{"formula": "Ca + Ag system (two neutral atoms in free space)", "case": "lowest electronic state found, relative to the separate atoms", "xc": "scalar-relativistic Hartree-Fock", "remark": "not checked against measurements", "interaction energy (1.2 Å apart) [eV]": 57.97, "interaction energy (1.3 Å apart) [eV]": 39.49, "interaction energy (1.4 Å apart) [eV]": 27.21, "interaction energy (1.5 Å apart) [eV]": 18.85, "interaction energy (1.6 Å apart) [eV]": 13.19, "interaction energy (1.8 Å apart) [eV]": 6.628}
{"formula": "polar o-Hf0.5Zr0.5O2 co-doped on the cation sublattice with La (6.25%) and P (6.25%)", "case": "stress-free, one quasi-random Hf14Zr14La2P2O64 cell", "xc": "DFT-LDA", "remark": "not checked against measurements; the polar phase is strongly distorted; a more distorted form of the stress-free polar phase is lower", "lattice constant a [Å]": 5.235, "lattice constant b [Å]": 5.031, "lattice constant c [Å]": 5.067}
{"formula": "wurtzite AlN", "sg": "P63mc", "case": "interstitial Mn, charge +1", "xc": "r2SCAN meta-GGA", "on-site force constant of Mn (softest direction) [eV/Å²]": 18.3, "on-site force constant of Mn (intermediate direction) [eV/Å²]": 32.6, "on-site force constant of Mn (stiffest direction) [eV/Å²]": 32.6}
{"formula": "the gas-phase dissociative electron attachment e⁻ + MoCpH(CO)3 → MoH(CO)3 + Cp⁻", "xc": "r2SCAN-D4//ωB97X-D3(BJ)", "remark": "not checked against measurements", "thermochemical threshold energy at 0 K [eV]": 3.07}
{"formula": "the reactant complex of the gas-phase protolysis MoO2F2 + N2H4 → MoO2(NH2NH)F + HF", "case": "singlet", "xc": "PBE0-D3(BJ)//ωB97X-D3(BJ)", "remark": "not checked against measurements", "enthalpy at 298 K relative to the separated reactants [kJ/mol]": -96.8}
{"formula": "α-cristobalite SiO2(101) surface with 4.9 single silanol groups per nm²", "case": "Hf atom (in C13H17HfO4; bonded to O and 6 C, and to 2 O of the surface) of the adsorbed product of the step O-Hf(MeCp)2(OMe)* + O3 → O-Hf(MeCp)(OMe)(MeCpO3)* (earlier: Hf(MeCp)2Me(OMe) binds at O-H and loses Me as CH4), coverage 0.61 per nm²", "xc": "PBEsol ΔSCF on r2SCAN+rVV10 geometries", "remark": "its lab check passed, but had no case like this; its calibration, in a metal, may not carry over; the product may have lower forms; less sure for a transition metal in a compound", "core-level Hf 4f7/2 binding energy (from the vacuum level of the adsorbate-free surface, calibrated to one measured line) [eV]": 21.65}
{"formula": "beta-Si3N4", "sg": "P63/m", "case": "C on N's site next to P on Si's site, charge -1, spin 1/2, on the N site with 3 Si at a mean 1.74 Å, about Cs symmetry, nucleus: Si with 4 N at 1.71 to 1.75 Å, 2.91 Å from the atom with the most spin, mean of 2 alike", "xc": "PBEsol on HSE06 geometries", "remark": "this charge is never the stable one; the isotropic part lacks core polarization", "isotropic ²⁹Si hyperfine coupling a [MHz]": -17.5, "axial ²⁹Si hyperfine coupling b (A∥ = a + 2b) [MHz]": -0.35}
{"formula": "surface reaction Ru(CH2CHCH2)2(ads) + O(ads) → Ru(CH2CHCH2)(ads) + CH2CHCH2O(ads) on Ru(0001)", "xc": "RPBE//rev-vdW-DF2", "remark": "the path may rise further; a lower path, on which other bonds change too, may exist; the barrier may be far too high, as the path may not begin at the reactant's lowest pose; only an estimate, as no saddle converged", "activation barrier from the separately adsorbed reactants [eV]": 1.37}